Calculated properties

One H2 molecule in TiSi₂O₆ glass was studied in rev-vdW-DF2 on r2SCAN+rVV10 geometries (remark: not checked against measurements; a learned potential made the glass; in some cells counted from a lower form of the glass), where its insertion energy at the most favorable site (from the gas phase, negative when bound, median across 5 cells) equals -0.14 eV.
An O atom (bonded to 2 In and 1 Ga; 3.92 Å from the defect) at interstitial H (charge -1; as a hydroxyl; nearest metals In at 2.6 Å, In at 2.7 Å, In at 3.0 Å, In at 3.0 Å and In at 3.1 Å) in non-crystalline In–Ga–Zn oxide with [In]:[Ga]:[Zn] = 3:1:2 was studied in HSE06 on r2SCAN geometries (remark: such values missed their lab check; a learned potential made the glass; the structure isn't a minimum in HSE06; it may ionize in a larger cell; metals trap two of the electrons, and in HSE06 such forms are almost never as stable as charge +1; includes a lasting rearrangement of the glass), where its ¹⁷O NMR quadrupolar coupling parameter C_Q equals 6.07 MHz.
Within PBE0-D3(BJ)//ωB97X-D3(BJ), the gas-phase dissociative ionization e⁻ + SiMe(OMe)2 → SiMe(OMe)⁺ + OCH3 + 2 e⁻ (remark: not checked against measurements) is found to have an Eth (thermochemical, 0 K) of 11.06 eV.
Within transition-state theory on rev-vdW-DF2//r2SCAN+rVV10, the reaction [C5H7O2]* + Mo(C6H6)2 → [C5H7O2]Mo(C6H6)* + C6H6 at a full inhibitor layer of acetylacetone (enol) (bound by Hacac + OH* → C5H7O2* + H2O; 3.6 per nm²) on OH-terminated amorphous Al₂O₃ (7.2 OH nm⁻²) (1.11 nm² cell, gas at 10 Pa) (remark: not checked against measurements; a structure isn't fully relaxed; from a constrained structure, not a true saddle; one patch of a glass that a learned potential made; the slab has a lower form; the top may be a constrained point on the way into the layer; the true top may be higher; with estimated vibrations) is found to have a log10 of the reactive sticking coefficient at 250 °C of -16.8.
Within ωB97M-V//ωB97X-D3(BJ), the gas-phase dissociation TaCl3(OEt)⁻ → TaCl3⁻ + OEt (remark: not checked against measurements; spin-contaminated; a ground state's spin is unsure; a structure keeps a stray imaginary mode) is found to have a reaction energy for dissociation at 0 K of 4.76 eV.
The reaction F* + H* → HF(g) (recombinative desorption) at two bonded surface atoms (Ge-F and Ge-H) on otherwise H-terminated Si(110) (1.25 nm² cell) was studied in rev-vdW-DF2//r2SCAN+rVV10 (remark: not checked against measurements), where its overall reaction energy, products separated equals 1.56 eV, its energy change of reaction up to the adsorbed products equals 1.38 eV and its desorption energy E_des (gaseous product) equals 0.18 eV.
Within rev-vdW-DF2 on r2SCAN+rVV10 geometries, the reaction Si-O + HCl → Si-Cl + H-O of one molecule with one Si-O bond in porous organosilicate glass (SiCOH) with two methyl groups to three Si (modelled as Si27C18O45H54) (at the bond with the lowest transition state found) (remark: barely checked against measurements; the glass is a bond-switching model; probably about 0.2 eV too low, to judge by coupled cluster on molecules; a higher saddle may lie on the way) is found to have an activation energy relative to the molecule's lowest-energy state next to the bond of 1.25 eV.
Within optB88-vdW//rev-vdW-DF2, adsorbed SiCl on the (111) surface of nickel (0.85 nm² cell) (remark: not checked against measurements; at best metastable in rev-vdW-DF2; a forced packing, past saturation) is found to have a Ē_f per adsorbate (θ = 13.0 nm⁻², zero of energy: SiH₄(g), HCl(g), H₂(g)) of -0.87 eV.
Within RPBE//rev-vdW-DF2, the reaction CH3CH* → CH2CH* + H* on Si-terminated Mo5Si3(110) (remark: not checked against measurements) is found to have a ΔE of reaction with adsorbates at infinite separation of 0.19 eV.
thermal ALD of Rh on Rh(111) from Rh(cod)Cp, then O2, then CH3OH (doses: 10 Pa for 2 s then 100 Pa for 10 s then 100 Pa for 10 s, with 5 s purges, cod: 1,5-cyclooctadiene) was studied in a mean-field microkinetic model on RPBE//rev-vdW-DF2 (worse than guessing on published processes) (remark: this model missed its lab check; the model has no sink for the precursor's carbon, so any that stays limits growth; etching; that may be false, as this functional puts deposition too far uphill; the outcome rests on a by-product's vapour pressure, which is very unsure; etching may be this functional's error), where its net growth per cycle of rhodium at a deposition temperature of 400 °C equals -1.5 atoms/nm².
A Zn atom (bonded to 4 O; 3.80 Å from the defect) at interstitial H (charge -1; as a hydroxyl; nearest metals In at 2.6 Å, In at 2.7 Å, Ga at 2.8 Å, In at 2.8 Å and In at 3.0 Å) in a-InGaZnO₄ (cooling rate 270 K/ps) was studied in LAK on r2SCAN geometries (remark: such values missed their lab check; a learned potential made the glass; metals trap two of the electrons, and in HSE06 such forms are almost never as stable as charge +1; includes a lasting rearrangement of the glass), where its nuclear quadrupole coupling constant C_Q of ⁶⁷Zn equals 21.9 MHz.
Within PBEsol + Boltzmann transport with a constant mean free path, TiRuP [P6̄2m, No. 189] (r2SCAN structure) (remark: the same calculation in r2SCAN missed its lab check; so anisotropic that a polycrystal's value can lie far from the mean) is found to have an apparent carrier conc. n_Hall at 295 K (from magnitude of avg. RH) of 1.39 ×10²² cm⁻³ and a μ_Hall/ℓ (T = 295 K, MFP ℓ in nm) of 3.12 cm²/Vs.
Within transition-state theory on r2SCAN+rVV10, the reaction MoO2Cl2 → MoO2Cl* + Cl* at a full inhibitor layer of ethanol (bound by EtOH → C2H5O* + ½ H2; 5.4 per nm²) on clean cobalt (0001) surface (1.47 nm² cell, gas at 10 Pa) (remark: not checked against measurements; from a constrained structure, not a true saddle; the adsorbed precursor is ionized, so this holds only at about one per cell; the inhibitors move aside, over an unknown barrier; the product can fall back, so it assumes a further step that takes 1 s; the top may be a constrained point on the way into the layer; with estimated vibrations) is found to have a log10 of the site-normalized net reaction rate in s⁻¹ at 250 °C, with competing channels neglected of 2.0, a log10 of the site-normalized net reaction rate in s⁻¹ at 400 °C, with competing channels neglected of -1.4 and a log10 of the site-normalized net reaction rate in s⁻¹ at 550 °C, with competing channels neglected of -3.5.
Within harmonic transition-state theory on RPBE//rev-vdW-DF2, CH₃C(CH₂)O* → CH₃CCH₂* + O* on Mo(110) is found to have a 200 °C forward rate constant, log10(k/s⁻¹) of 6.4, a 300 °C forward rate constant, log10(k/s⁻¹) of 7.6, a 400 °C forward rate constant, log10(k/s⁻¹) of 8.5 and a log10 of the reverse rate coefficient in s⁻¹ per surface site at 300 °C, for unit coverages of the reacting species of -5.5.
Within RPBE-D3//r2SCAN+rVV10, iPrOH adsorbed on amorphous SiO2 with 2.1 OSiMe3 and 2.1 OH per nm² (coverage 0.69 per nm², intact) (remark: not checked against measurements; distant slab atoms move, so it may depend on the cell's size; one small patch, and a learned potential made the glass; the surface is metastable, as it has a lower form) is found to have an electronic adsorption energy ΔE_ads, exothermic negative of -0.73 eV.
the antipolar Pbca phase of Hf₀.₅Zr₀.₅O₂ with Y and Ta substituted on 3.12% and 3.12% of the cation sites, respectively (stress-free, one quasi-random Hf15Zr15YTaO64 cell) was studied in PBEsol (remark: not checked against measurements), where its smallest pseudocubic lattice constant equals 5.011 Å, its intermediate pseudocubic lattice constant equals 5.064 Å and its longest pseudocubic axis equals 5.235 Å.
Within CCSD(T)//ωB97X-D3(BJ), dissociative ionization of gas-phase GeH(NH₂)₂ by electron impact to give Ge(NH₂)₂⁺ + H + 2e⁻ (remark: not checked against measurements) is found to have an Eth (thermochemical, 0 K) of 9.89 eV.
Within PBE0-D3(BJ)//ωB97X-D3(BJ), the gas-phase ion-pair formation e⁻ + Zr(OMe) → Zr⁺ + OCH3⁻ + e⁻ (remark: not checked against measurements; an atom's spin-orbit lowering may be too small) is found to have an Eth (thermochemical, 0 K) of 9.66 eV.
interstitial H in amorphous In-Ga-Zn oxide (In:Ga:Zn = 5:1:3) (168-atom sample no. 4) was studied in HSE06 (remark: a learned potential made the glass; the activation energy is too high, to judge by measurements), where its minimax barrier for long-range diffusion starting at the lowest-energy site, charge state +1 equals 1.45 eV.
An O atom (bonded to 1 In and 2 Ga at 1.83 to 2.27 Å) in a-InGaO (In:Ga = 3:1) (defect-free, quenched sample 3) was studied in LAK on r2SCAN geometries (remark: such values missed their lab check; a learned potential made the glass), where its ¹⁷O NMR quadrupolar coupling parameter C_Q equals 3.72 MHz.
Within PBEsol on HSE06 geometries, an In-on-Zn substitution next to a Zn vacancy defect (In_Zn–Vac_Zn) in wurtzite ZnO (charge +1, spin 1, about Cs symmetry, nucleus: O with 3 Zn at 2.00 to 2.02 Å, with the most spin, mean of 2 alike) is found to have an isotropic hyperfine interaction with the oxygen-17 nucleus of -8.62 MHz, an electron–nuclear dipolar coupling constant T for ¹⁷O (A∥ = A_iso + 2T) of -28.2 MHz, a ¹⁷O quadrupolar coupling constant CQ of -2.89 MHz and a net spin within the atom's Voronoi cell of 0.424 electrons.
The reaction [C4H10O3P]* + Ru(tmm)(CO)3 → [C4H10O3P]Ru(tmm)(CO)2* + CO (Ru(tmm)(CO)3 = tricarbonyl(trimethylenemethane)ruthenium) at a full inhibitor layer of butylphosphonic acid (bound by BuPO3H2 + OH* → PC4H10O3* + H2O; 3.3 per nm²), less one molecule per cell, on OH-terminated amorphous HfO₂ (6.7 OH nm⁻²) (1.19 nm² cell, gas at 10 Pa) was studied in transition-state theory on ωB97M-V//r2SCAN+rVV10 (remark: not checked against measurements; an unconfirmed saddle; one patch of a glass that a learned potential made; with estimated vibrations), where its activation energy of the reaction from the adsorbed state, from the local Arrhenius slope at 250 °C equals 1.68 eV, its log10 of the first-order rate constant for reaction of the adsorbed species, in s⁻¹, at 250 °C equals -3.0, its log10 of the backward rate constant (s⁻¹) at 250 °C equals 7.9 and its log10 of the reactive sticking coefficient at 250 °C equals -13.2.
Within r2SCAN on r2SCAN+rVV10 geometries, a surface W atom (bonded to 10 W, and to Zn of the adsorbate; level with the adsorbate-free surface's top heavy atom; one of 3 alike) beside reacted ZnEt2 (split into C2H5Zn (on W) and C2H5 (on W)) on adsorbate-free W(110) (coverage 0.88 per nm²) (remark: other products may be lower) is found to have a Bader atomic charge q(W) in the electronic ground state of -0.04 e, a net Bader charge of the core-ionized tungsten atom, core-hole charge included of -0.65 e and an initial-state W 4f7/2 CLS range over like atoms (max − min) of 0.07 eV.
Interstitial P in wurtzite AlN [P63mc] (charge -1, no free-carrier scattering, 1e20 defects/cm³, 300 K, relaxation-time approximation) was studied in PBEsol (partly with r2SCAN force constants) + T-matrix and Boltzmann transport (remark: the same calculation in r2SCAN missed its lab check on dopants that give free carriers; the defect's scattering is probably a little low), where its cut-off frequency below which phonon modes account for 50% of the lattice heat conduction equals 6.2 THz and its mean free path below which phonons carry 50% of the heat equals 43 nm.
Within RPBE//rev-vdW-DF2, SiF₃CH₃* → SiF₂CH₃* + F* on Ru(0001) (remark: not checked against measurements) is found to have a ΔE of reaction with adsorbates at infinite separation of 0.71 eV.
Within r²SCAN, a Zn atom (bonded to 4 O; 3.30 Å from the defect) at an O vacancy (charge +2; the missing O was bonded to 3 In; nearest metals In at 1.9 Å, In at 2.1 Å, In at 2.6 Å, Zn at 2.9 Å and Zn at 3.3 Å) in a-InZnO (In:Zn = 1:1) (remark: such values missed their lab check; a learned potential made the glass; the sign means little, as η is near 1) is found to have a nuclear quadrupole coupling constant C_Q of ⁶⁷Zn of 15.5 MHz and an EFG tensor asymmetry of 0.94.
Within r2SCAN+rVV10, Y:HfO₂, tetragonal P42/nmc, 6.25% cation-site substitution with 1.56% compensating and 3.12% additional uncompensated O-site vacancies (stress-free, one quasi-random Hf30Y2O61 cell) (remark: not checked against measurements) is found to have a smallest pseudocubic lattice constant of 5.062 Å, an intermediate pseudocubic lattice constant of 5.065 Å and a longest pseudocubic axis of 5.149 Å.
Within LAK on r2SCAN geometries, an O atom (bonded to 1 Ga and 3 Zn; 3.65 Å from the defect) at an O vacancy holding two H (charge +2; as one H on metal and a hydroxyl; the missing O was bonded to 2 In and 2 Zn; nearest metals In at 2.0 Å, Zn at 2.5 Å, In at 2.8 Å, Zn at 3.1 Å and Zn at 3.5 Å) in non-crystalline In–Ga–Zn oxide with [In]:[Ga]:[Zn] = 1:1:2 (remark: such values missed their lab check; a learned potential made the glass) is found to have a ¹⁷O NMR quadrupolar coupling parameter C_Q of -3.42 MHz.
the gas-phase dissociative electron attachment e⁻ + SiMe2I → SiMe2 + I⁻ was studied in B2GP-PLYP-D3(BJ)//ωB97X-D3(BJ) (remark: not checked against measurements), where its Eth (thermochemical, 0 K) equals -0.49 eV.
Within ωB97M-V/SMD//B3LYP-D4, the aqueous cleavage of the Y-O bond of Y(OH)2(H2O)-OSi(OH)3 (a cluster model of a silicate of Y) by HF2⁻ (3 further explicit waters, etchant at 1 mol/L, a path on which the metal first binds the new group) (remark: this method missed its lab check; the metal has fewer neighbors than in many solids, so may react far more easily than its film; the metal may hold too few waters; ωB97M-V's barriers on metals are below measured ones; forms with a further bridge, which can be much lower, were left out) is found to have a Gibbs energy of activation at 25 °C taken as the largest increase from the reactants or any preceding minimum of 47.5 kJ/mol and a log10 of the pseudo-first-order Eyring rate constant per bond in s⁻¹ at 25 °C and 1 mol/L etchant of 4.5.
Within DD-RSH-CAM, a Na-on-Cd substitution (Na_Cd) in zinc-blende CdS [F4̄3m, No. 216] is found to have a shortest Na–S bond length, q = +1 of 2.54 Å, a sodium displacement from the lattice site in the +1 charge state of 0.71 Å, a shortest Na–S bond length, q = -1 of 2.62 Å and a sodium displacement from the lattice site in the -1 charge state of 0.05 Å.
Within DD-r2SCAN + one-dimensional multiphonon theory with HSE06 coupling, an O vacancy defect (Vac_O) in A-type La₂O₃ (on the O site with 4 La neighbours at a mean 2.39 Å, net spin 1 μB at charge -1 and 2 μB at charge -2, in a metastable form at charge -1) (remark: one charge is never the lowest (negative U); the spin is unsure; the carrier changes its orbital on the way; such values missed their lab check badly, and real capture can be far faster) is found to have an electron trapping cross-section at 300 K, direct multiphonon mechanism, trap charge -1 before capture of 2.5e-15 cm².